Simulation summary

DFT (r2SCAN) predicts that interstitial H in amorphous In-La-O with an In/La atomic ratio of 5/1 (averaged over sites) (remark: a learned potential made the glass; not checked against measurements; leaves out levels buried in the valence band, so may be too shallow; some of its traps are shallow in r2SCAN, and may ionise in a larger cell) has a filled defect level Ed − E_CBM (Kohn-Sham), charge -1, as a hydroxyl beside two trapped electrons of -0.49 eV.